First-principles data

Cd2MgS2Te [P3m1], at 6 GPa; HSE06; volumetric change: -9.391 %
ThCr2Si2-type Co2LaP2, at 2 GPa; r²SCAN; volumetric change: -1.639 %
Pb2Ru [I4/mcm], at 3 GPa; r²SCAN; volumetric change: -2.710 %
BeTe [P42/mnm], at 2 GPa; r²SCAN; volumetric change: -3.389 %
As4Se3 [R-3m], at 1.5 GPa; r²SCAN+D3(BJ); volumetric change: -4.077 %
C2SiTi [P-4m2], at 15 GPa; r²SCAN; volumetric change: -6.655 %
In2O3 [P63/mmc], at 2 GPa; HSE06; volumetric change: -1.172 %
CoNi2Ga3 [P4/mmm], at 6 GPa; r²SCAN; volumetric change: -2.999 %
CO2 [P42/mnm], at 6 GPa; HSE06+D3; volumetric change: -26.40 %
CoPt8 [I4/mmm], at 5 GPa; r²SCAN; volumetric change: -1.830 %
Al3PSb2 [P3m1], at 4.5 GPa; PBEsol; volumetric change: -6.245 %
wurtzite GaP [P63mc], at 0.5 GPa; r²SCAN; volumetric change: -0.563 %
As3Ga2In4P3 [P3m1], at 4 GPa; HSE06; volumetric change: -5.166 %
Mo2N [R-3m], at 8 GPa; r²SCAN; volumetric change: -2.308 %
Al2GaN4Sc [P4mm], at 6 GPa; r²SCAN; volumetric change: -2.370 %
K2NiF4-type Ba2O4Zr, at 12 GPa; r²SCAN; volumetric change: -8.042 %
CoNiSc2Zn2Zr2 [I4mm], at 4 GPa; r²SCAN; volumetric change: -3.435 %
BCl2O3RbZn2 [R32], at 6 GPa; r²SCAN; volumetric change: -17.92 %
YAu2Ge2 [I4/mmm], at 6 GPa; r²SCAN; volumetric change: -4.951 %
8H-CSi, at 6 GPa; r²SCAN; volumetric change: -2.479 %
BrIPb [R-3m], at 1 GPa; HSE06+D3; volumetric change: -7.213 %
HgTe5Zn4 [R3m], at 2 GPa; HSE06; volumetric change: -3.916 %
AlB3N4 [P-4m2], at 6 GPa; r²SCAN; volumetric change: -1.753 %
CoI3 [R-3], at 1.5 GPa; r²SCAN+rVV10; volumetric change: -6.067 %